DFT results

Q: What does DFT-PBEsol give for intergranular sulfur diffusion along the Σ3(112)[1-10] symmetrical tilt boundary in fcc rhodium (remark: the same calculation in r2SCAN missed its lab check)?
A: The migration barrier of the pair of substitutional S and a vacancy on Rh sites (along [1-10]) is 0.72 eV, the migration barrier of the pair of substitutional S and a vacancy on Rh sites (along [11-1]) is 1.06 eV, the migration barrier of the S interstitial or interstitialcy (along [1-10]) is 0.86 eV and the migration barrier of the S interstitial or interstitialcy (along [11-1]) is 2.98 eV.